Formula, Symmetry, Method, Result
Co2PdNi2, R3m, r²SCAN, DOS near EF (about ±0.4 eV) 1.018 states/eV per atom; spin polarization ratio near the Fermi energy -71.62 %; largest on-site spin moment 1.998 Bohr magnetons
CaAuPb2, P4/nmm, BEEF-vdW, DOS near EF (about ±0.4 eV) 0.483 states/eV per atom